{"compound": "B replacing Si at the (111) twin boundary in NiSi with the MnP structure", "system": "1 solute atom per 1.14 nm²", "method": "DFT-PBEsol", "remark": "not checked against measurements", "energy of the solute at its most stable segregation site minus that on a substitutional site in bulk NiSi [eV]": -0.56}